Calculated properties

Compound	Symmetry	System	Method	net magnetization [μB per atom]
SrCuO2	-	(100) film, about 9 Å thick, with Ni for the outermost Cu	r2SCAN meta-GGA	0.19
Hf2VS4Te2	#12	two-dimensional structure, 1-layer-thick film	r2SCAN+D3(BJ)	0.17